DFT results

CuGaW₂O₈ (space group P2, #3), uniaxial strain ε = -1% along [100]; PET-OMat-S (machine-learned potential); energy relative to the unstrained cell: 0.532 meV/atom; uniaxial stress, positive in tension: -1.512 GPa
RbNa₂CrO₃ (space group Pnma, #62); PBE+U; largest spin moment on one atom: 2.980 μB